DFT results

NaMnInF₆ in P4₂nm, (211)-oriented surface / r²SCAN+U / surface energy γ 0.60 J/m²
Sr₄Ga₈Ge₁₅ in R3, (32̄1̄2)-oriented surface / r²SCAN+rVV10 / surface energy γ 0.93 J/m²